compound & case & functional & remark & reaction barrier from the adsorbed state [eV] & energy of the transition state with respect to the separated reactants [eV] \\
\hline
model SiOCH: methylated a-SiO$_2$, 2.8 Si-CH$_3$ nm⁻², 1.4 OH nm⁻² & reaction O-H* + TiCl4 → O-TiCl3* + HCl, supercell area of 1.45 nm² & HSE06-D3(BJ)//r2SCAN+rVV10 & r2SCAN+rVV10 missed its lab check on barriers; one patch of a glass that a learned potential made; the slab may have a lower form & 0.60 & -0.10 \\